Formula & Space group & Case & Functional & Remark & Result \\
\hline
zinc-blende Si$_{0.5}$Ge$_{0.5}$ & - & C interstitial ($\mathrm{C_{i}}$), an ordered alloy, charge +1, C2v symmetry, local vibrational mode: the 3rd highest of 4, mostly of atoms other than the defect's C & r2SCAN meta-GGA & - & squared amplitude of the normalised mass-weighted eigenvector on a Si atom 1.84 Å from the defect C, larger of 2 such values 0.37; mode KE fraction on one Si at 1.84 Å from defect C (lower of 2 values) 0.37; fraction of the mode's kinetic energy on a Ge atom 1.87 Å from the defect's C atom 0.04 \\
diamond cubic Si & - & O interstitial next to a substitutional N atom ($\mathrm{O_{i}}$–$\mathrm{N_{Si}}$), charge -1, C1 symmetry, local vibrational mode: the 4th highest of 4 & r2SCAN meta-GGA & - & fraction of the mode's kinetic energy on a Si atom 1.64 Å from the defect's O atom 0.41; fraction of the mode's kinetic energy on a Si atom 1.62 Å from the defect's O atom 0.40; fraction of the mode's kinetic energy localized on the defect's O atom 0.10; fraction of the mode's kinetic energy localized on the defect's N atom 0.04; fraction of the mode's kinetic energy on a Si atom 1.80 Å from the defect's N atom 0.03 \\
alpha-Al2O3 & R-3c & Ca on Al's site next to interstitial H, charge +1, C1 symmetry, local vibrational mode: the highest of 3, mainly a stretch of O-H & r2SCAN meta-GGA & - & fraction of the mode's kinetic energy localized on the defect's H atom 0.94; modal KE fraction (O neighbour, 0.99 Å from defect H) 0.06; angle between the c axis and the displacement of the defect H atom 38 ° \\
α-quartz SiO$_2$ & P3$_2$21, no. 154 & C-on-O substitution next to a B-on-Si substitution (CO–BSi), charge +1, C1 symmetry, local vibrational mode: the 2nd highest of 4 & r2SCAN meta-GGA & - & fraction of the mode's kinetic energy localized on the defect's B atom 0.59; modal KE fraction (O neighbour, 1.34 Å from defect B) 0.17; modal KE fraction (O neighbour, 1.33 Å from defect B) 0.16; fraction of the mode's kinetic energy localized on the defect's C atom 0.02; angle between the c axis and the displacement of the defect B atom 77 ° \\
wurtzite GaN & P63mc & Mg on Ga's site next to interstitial H, charge 0, Cs symmetry, local vibrational mode: the 4th highest of 4, mostly of atoms other than the defect's H, in a phonon gap & r2SCAN meta-GGA & - & modal KE fraction (N neighbour, 1.03 Å from defect H) 0.73; kinetic energy fraction of the mode localized on a Mg atom near the defect 0.12; fraction of the mode's kinetic energy localized on the defect's H atom 0.05 \\
4H-SiC & P63mc & interstitial C next to interstitial C, 4H polytype, charge 0, Cs symmetry, local vibrational mode: the 5th highest of 7 & r2SCAN meta-GGA & may lie within the host's longitudinal optical band & fraction of the mode's kinetic energy on one C atom 1.44 Å from the defect C atom 0.53; fraction of the mode's kinetic energy on one C atom 1.42 Å from the defect C atom 0.11; mode kinetic energy fraction on the second of the defect's two C atoms 0.11; fraction of the mode's kinetic energy on one of the two C atoms of the defect 0.04; fraction of the mode's kinetic energy on a Si atom 1.75 Å from the defect's C atom 0.03; fraction of the mode's kinetic energy on a Si atom 1.71 Å from the defect's C atom 0.02 \\
beta-Si$_3$N$_4$ & - & C-on-Si substitution next to a B-on-Si substitution (CSi–BSi), charge 0, C1 symmetry, local vibrational mode: the 5th highest of 5, in a phonon gap & r2SCAN meta-GGA & may lie within the host's longitudinal optical band & modal KE fraction (N neighbour, 1.57 Å from defect B) 0.02; modal KE fraction (N neighbour, 1.58 Å from defect B) 0.02; angle between the c axis and the displacement of the defect B atom 83 ° \\
wurtzite ZnO & P63mc & C on O's site, charge -1, Cs symmetry, local vibrational mode: the 2nd highest of 3, mainly a stretch of Zn-C & r2SCAN meta-GGA & may lie within the host's longitudinal optical band & fraction of the mode's kinetic energy localized on the defect's C atom 0.80; fraction of the mode's kinetic energy on a Zn atom 1.95 Å from the defect's C atom 0.05; angle between the c axis and the displacement of the defect C atom 15 ° \\
wurtzite AlN & P6$_3$mc, no. 186 & H interstitial next to an O-on-N substitution ($\mathrm{H_{i}}$–$\mathrm{O_{N}}$), charge 0, Cs symmetry, local vibrational mode: the 2nd highest of 3 & r2SCAN meta-GGA & - & fraction of the mode's kinetic energy localized on the defect's H atom 0.96; angle between the c axis and the displacement of the defect H atom 78 ° \\
monoclinic ZrO2 & P21/c & Sr on Zr's site next to interstitial H, charge -1, C1 symmetry, local vibrational mode: the 2nd highest of 2, a bend or wag of H across its bond to O & r2SCAN meta-GGA & the structure may be metastable in r2SCAN & fraction of the mode's kinetic energy localized on the defect's H atom 0.95; modal KE fraction (O neighbour, 0.98 Å from defect H) 0.02 \\
cubic Sc$_2$O$_3$ & - & H interstitial ($\mathrm{H_{i}}$), charge +1, C1 symmetry, local vibrational mode: the 3rd highest of 3, a bend or wag of H across its bond to O & r2SCAN meta-GGA & - & fraction of the mode's kinetic energy localized on the defect's H atom 0.92; modal KE fraction (O neighbour, 1.00 Å from defect H) 0.03; vibration angle of the defect's H atom from a ⟨110⟩ direction 3 ° \\
zinc-blende InP & F$\bar{4}$3m, no. 216 & H interstitial next to the In vacancy ($\mathrm{H_{i}}$–$\mathrm{V_{In}}$), charge -2, C3v symmetry, local vibrational mode: the 3rd highest of 3, mostly of atoms other than the defect's H, in a phonon gap & r2SCAN meta-GGA & - & fraction of the mode's kinetic energy on a P atom 1.42 Å from the defect's H atom 0.65; squared amplitude of the normalised mass-weighted eigenvector on a nearby In atom (highest value among 3 such atoms) 0.09; modal KE fraction (nearby In, 2nd highest value of 3) 0.09; fraction of the mode's kinetic energy on a nearby In atom (3rd largest contribution among 3 such atoms) 0.09; fraction of the mode's kinetic energy localized on the defect's H atom 0.02 \\
bixbyite In$_2$O$_3$ & Ia$\bar{3}$, no. 206 & H interstitial next to a C-on-O substitution ($\mathrm{H_{i}}$–$\mathrm{C_{O}}$), charge +1, C1 symmetry, local vibrational mode: the 5th highest of 6, mainly a stretch of In-C & r2SCAN meta-GGA & - & fraction of the mode's kinetic energy localized on the defect's C atom 0.90; modal KE fraction (In neighbour, 2.09 Å from defect C) 0.05; vibration angle of the defect's C atom from a ⟨100⟩ direction 13 ° \\
diamond-cubic Ge & - & substitutional O atom (OGe), at the measured lattice, charge 0, C2v symmetry, local vibrational mode: the highest of 2, an asymmetric Ge-O-Ge stretch & r2SCAN meta-GGA & - & fraction of the mode's kinetic energy localized on the defect's O atom 0.90; squared amplitude of the normalised mass-weighted eigenvector on a Ge atom 1.84 Å from the defect O, larger of 2 such values 0.05; mode KE fraction on one Ge at 1.84 Å from defect O (lower of 2 values) 0.05; vibration angle of the defect's O atom from a ⟨110⟩ direction 0 ° \\
anatase (TiO$_2$) & - & H interstitial ($\mathrm{H_{i}}$), charge +1, Cs symmetry, local vibrational mode: the 2nd highest of 2, a bend or wag of H across its bond to O & r2SCAN meta-GGA & may lie within the host's longitudinal optical band & fraction of the mode's kinetic energy localized on the defect's H atom 0.82; modal KE fraction (O neighbour, 0.98 Å from defect H) 0.05; angle between the c axis and the displacement of the defect H atom 89 ° \\
C & Fd$\bar{3}$m, no. 227 & H interstitial next to a C interstitial ($\mathrm{H_{i}}$–$\mathrm{C_{i}}$), charge -1, Cs symmetry, local vibrational mode: the 3rd highest of 7 found about its light atoms, a bend or wag of H across its bond to C & r2SCAN meta-GGA & - & fraction of the mode's kinetic energy localized on the defect's H atom 0.76; fraction of the mode's kinetic energy on one C atom 1.31 Å from the defect C atom 0.10; fraction of the mode's kinetic energy localized on the defect's C atom 0.07; kinetic energy fraction of the mode localized on a C atom near the defect 0.03; vibration angle of the defect's H atom from a ⟨100⟩ direction 12 ° \\
monoclinic HfO2 & P21/c & interstitial C, charge +4, C1 symmetry, local vibrational mode: the 4th highest of 4, mostly of atoms other than the defect's C & r2SCAN meta-GGA & the structure may be metastable in r2SCAN & fraction of the mode's kinetic energy on an O atom 1.39 Å from the defect's C (larger fraction of 2 such atoms) 0.34; fractional contribution to the mode's kinetic energy from the smaller contributor of 2 oxygen atoms 1.39 Å from the defect's carbon 0.27; modal KE fraction (O neighbour, 1.40 Å from defect C) 0.21; modal KE fraction (O neighbour, 1.43 Å from defect C) 0.13; fraction of the mode's kinetic energy localized on the defect's C atom 0.03 \\
ordered Hf$_{0.5}$Zr$_{0.5}$O$_2$ & Pc, no. 7 & H interstitial next to a C-on-O substitution ($\mathrm{H_{i}}$–$\mathrm{C_{O}}$), polar orthorhombic phase, Hf and Zr in alternate (001) planes, charge -1, at a 4-fold site of O, C1 symmetry, local vibrational mode: the 2nd highest of 3, a bend or wag of H across its bond to C & r2SCAN meta-GGA & - & fraction of the mode's kinetic energy localized on the defect's H atom 0.97 \\
sinoite (Si$_2$N$_2$O) & - & N vacancy next to a B-on-Si substitution (VN–BSi), charge 0, C1 symmetry, local vibrational mode: the highest of 2, mainly a stretch of O-B & r2SCAN meta-GGA & may lie within the host's longitudinal optical band & fraction of the mode's kinetic energy localized on the defect's B atom 0.49; modal KE fraction (O neighbour, 1.38 Å from defect B) 0.24; modal KE fraction (N neighbour, 1.47 Å from defect B) 0.03 \\
zinc-blende GaAs & - & H interstitial next to a H interstitial ($\mathrm{H_{i}}$–$\mathrm{H_{i}}$), charge 0, Cs but nearly D2d symmetry, local vibrational mode: the 4th highest of 4, mainly a rattling of the whole H2 molecule & r2SCAN meta-GGA & - & mode kinetic energy fraction on the second of the defect's two H atoms 0.49; fraction of the mode's kinetic energy on one of the two H atoms of the defect 0.49; tilt of the oscillation direction away from ⟨100⟩ for the other H atom of the defect complex 5 ° \\
hafnon (HfSiO$_4$) & - & P-on-Si substitution next to an Al-on-Si substitution (PSi–AlSi), charge 0, Cs symmetry, local vibrational mode: the only one & r2SCAN meta-GGA & may lie within the host's longitudinal optical band & fraction of the mode's kinetic energy localized on the defect's P atom 0.28; highest single-atom kinetic energy fraction of the mode among 4 O neighbors at 1.54 Å from the defect P atom 0.12; KE(O)/KE(mode) for O at 1.54 Å from defect P (2nd highest ratio of 4 such atoms) 0.12; mode kinetic energy fraction on O at 1.54 Å from the defect P atom (3rd highest value among 4 such neighbors) 0.10; 4th largest fractional contribution to the kinetic energy of the mode among the 4 oxygen atoms 1.54 Å from the defect's phosphorus atom 0.09; angle between the c axis and the displacement of the defect P atom 1 ° \\
MgO (magnesium oxide) & Fm$\bar{3}$m, no. 225 & B-on-Mg substitution next to a B-on-Mg substitution (BMg–BMg), charge 0, C2 symmetry, local vibrational mode: the highest of 6, shared by the defect's B and B & r2SCAN meta-GGA & the structure may be metastable in r2SCAN & fraction of the mode's kinetic energy on one of the two B atoms of the defect 0.48; mode kinetic energy fraction on the second of the defect's two B atoms 0.48; angle between ⟨111⟩ and the displacement of one of the two B atoms in the defect 6 ° \\
InGaZnO$_4$ (indium gallium zinc oxide) & P2/m, no. 10 & Zn vacancy next to a Si-on-Ga substitution (VZn–SiGa), Ga and Zn ordered in rows, charge -1, C1 symmetry, local vibrational mode: the highest of 4, mainly a stretch of O-Si & r2SCAN meta-GGA & - & modal KE fraction (O neighbour, 1.62 Å from defect Si) 0.56; fraction of the mode's kinetic energy localized on the defect's Si atom 0.39 \\